DFT results

Within r2SCAN with half a core hole, an O atom (neighbours Zn at 1.91 Å (which has 4 O), Zn at 1.91 Å (4 O), In at 2.02 Å (5 O)) in a-InGaZnO (In:Ga:Zn = 2:1:3) (pristine structure from quench run 5, 1 eV line broadening, absolute energy scale set by the measured peak of ZnO) (remark: such values missed their lab check; a learned potential made the glass) is found to have an O K-edge absorption threshold (taken at a cross-section of 0.25 Mb) of 531.52 eV, a centroid energy of the O K-edge absorption spectrum between 528 and 548 eV of 538.60 eV, a X-ray absorption peak energy E_p (O K edge, 1st of 3 peaks) of 534.2 eV, an O K-edge photoabsorption peak location (no. 2 of 3) of 536.7 eV and an O K-edge XANES peak position (peak 3 of 3) of 542.3 eV. An O atom (neighbours Ga at 1.84 Å (which has 4 O), Zn at 1.96 Å (4 O), In at 2.16 Å (5 O)) in a-InGaZnO (In:Ga:Zn = 1:3:6) (pristine structure from quench run 7, 1 eV line broadening, absolute energy scale set by the measured peak of ZnO) was studied in LAK with a full core hole on r2SCAN geometries (remark: such values missed their lab check; a learned potential made the glass), where its O K-edge absorption threshold (taken at a cross-section of 0.25 Mb) equals 531.91 eV, its centroid energy of the O K-edge absorption spectrum between 528 and 548 eV equals 538.20 eV, its X-ray absorption peak energy E_p (O K edge, 1st of 2 peaks) equals 533.8 eV and its O K-edge photoabsorption peak location (no. 2 of 2) equals 536.3 eV. An O atom (neighbours Zn at 2.11 Å (which has 4 O), In at 2.14 Å (6 O), In at 2.23 Å (5 O), In at 2.26 Å (5 O)) in amorphous In-Zn oxide (In:Zn = 1:1) (defect-free, quenched sample 7, 1 eV broadening, energy scale calibrated to ZnO's measured peak) was studied in LAK with a full core hole on r2SCAN geometries (remark: such values missed their lab check; a learned potential made the glass), where its O K-edge absorption threshold (taken at a cross-section of 0.25 Mb) equals 531.36 eV, its centroid energy of the O K-edge absorption spectrum between 528 and 548 eV equals 538.24 eV, its X-ray absorption peak energy E_p (O K edge, 1st of 3 peaks) equals 532.7 eV, its O K-edge photoabsorption peak location (no. 2 of 3) equals 537.7 eV and its O K-edge XANES peak position (peak 3 of 3) equals 544.9 eV. Within r2SCAN with half a core hole, an O atom (of a hydroxyl; neighbours Ga at 1.85 Å (which has 4 O), Zn at 1.97 Å (4 O); H at 0.971 Å; 0.97 Å from the defect) at interstitial H (charge +1; as a hydroxyl; nearest metals Ga at 2.4 Å, Zn at 2.6 Å, Ga at 2.7 Å, Zn at 2.9 Å and Ga at 3.1 Å) in amorphous gallium zinc oxide with an atomic Ga:Zn ratio of 1:1 (1 eV broadening applied, energy calibrant: measured ZnO peak) (remark: such values missed their lab check; a learned potential made the glass) is found to have an O K-edge absorption threshold (taken at a cross-section of 0.25 Mb) of 534.40 eV, a centroid energy of the O K-edge absorption spectrum between 528 and 548 eV of 540.25 eV and a position of the only O K-edge absorption peak of 539.3 eV. Within r2SCAN with half a core hole, an O atom (neighbours Ga at 1.97 Å (which has 6 O), In at 2.10 Å (5 O), In at 2.19 Å (6 O), In at 2.29 Å (6 O)) in amorphous indium gallium oxide with an atomic In:Ga ratio of 3:1 (pristine structure from quench run 7, 1 eV line broadening, absolute energy scale set by the measured peak of ZnO) (remark: such values missed their lab check; a learned potential made the glass) is found to have an O K-edge absorption threshold (taken at a cross-section of 0.25 Mb) of 531.96 eV, a centroid energy of the O K-edge absorption spectrum between 528 and 548 eV of 538.84 eV, a X-ray absorption peak energy E_p (O K edge, 1st of 3 peaks) of 534.0 eV, an O K-edge photoabsorption peak location (no. 2 of 3) of 539.4 eV and an O K-edge XANES peak position (peak 3 of 3) of 547.0 eV. Within r2SCAN with a full core hole, an O atom (neighbours Ga at 1.82 Å (which has 4 O), Ga at 1.87 Å (4 O), In at 2.15 Å (5 O)) in a-InGaZnO (In:Ga:Zn = 1:3:2) (pristine structure from quench run 7, 1 eV line broadening, absolute energy scale set by the measured peak of ZnO) (remark: such values missed their lab check; a learned potential made the glass) is found to have an O K-edge absorption threshold (taken at a cross-section of 0.25 Mb) of 532.55 eV, a centroid energy of the O K-edge absorption spectrum between 528 and 548 eV of 538.82 eV, a X-ray absorption peak energy E_p (O K edge, 1st of 3 peaks) of 534.0 eV, an O K-edge photoabsorption peak location (no. 2 of 3) of 538.0 eV and an O K-edge XANES peak position (peak 3 of 3) of 546.9 eV. An O atom (neighbours Zn at 1.86 Å (which has 3 O), Ga at 1.92 Å (4 O), Zn at 2.14 Å (5 O), In at 2.27 Å (5 O); 3.47 Å from the defect) at an O vacancy (charge +2; the missing O was bonded to 1 In and 2 Zn; nearest metals Zn at 2.6 Å, Zn at 2.7 Å, In at 3.1 Å, Zn at 3.5 Å and Ga at 3.6 Å) in a-InGaZnO₄ cooled at a rate of 270 × 10¹² K/s (1 eV broadening applied, energy calibrant: measured ZnO peak) was studied in r2SCAN with a full core hole (remark: such values missed their lab check; a learned potential made the glass; includes a lasting rearrangement of the glass), where its O K-edge absorption threshold (taken at a cross-section of 0.25 Mb) equals 532.12 eV, its centroid energy of the O K-edge absorption spectrum between 528 and 548 eV equals 538.48 eV, its X-ray absorption peak energy E_p (O K edge, 1st of 4 peaks) equals 533.6 eV, its O K-edge photoabsorption peak location (no. 2 of 4) equals 537.1 eV, its O K-edge XANES peak position (peak 3 of 4) equals 539.8 eV and its energy position of peak 4 of 4 in the O K-edge X-ray absorption near-edge structure equals 545.2 eV. Within LAK with a full core hole on r2SCAN geometries, an O atom (neighbours Zn at 1.94 Å (which has 4 O), Zn at 2.01 Å (4 O), Zn at 2.02 Å (4 O), Zn at 2.03 Å (4 O)) in amorphous gallium zinc oxide with an atomic Ga:Zn ratio of 1:5 (pristine structure from quench run 4, 1 eV line broadening, absolute energy scale set by the measured peak of ZnO) (remark: such values missed their lab check; a learned potential made the glass) is found to have an O K-edge absorption threshold (taken at a cross-section of 0.25 Mb) of 531.61 eV, a centroid energy of the O K-edge absorption spectrum between 528 and 548 eV of 538.73 eV, a X-ray absorption peak energy E_p (O K edge, 1st of 4 peaks) of 533.5 eV, an O K-edge photoabsorption peak location (no. 2 of 4) of 538.7 eV, an O K-edge XANES peak position (peak 3 of 4) of 542.3 eV and an energy position of peak 4 of 4 in the O K-edge X-ray absorption near-edge structure of 547.2 eV.